Simulation summary

Crystal & Space group & System & Theory & DOS near E$_{F}$ (about ±0.2 eV) [states/eV per atom] & E(ε) − E(0) [meV per atom] & Average in-plane stress (σ$_{xx}$ + σ$_{yy}$)/2 (tensile > 0) [GPa] \\
\hline
Mg$_{3}$Y$_{2}$Co$_{2}$ & C2/m & +3% biaxial strain in the (010) plane & DFT-PBEsol & 0.803 & 5.619 & 1.385 \\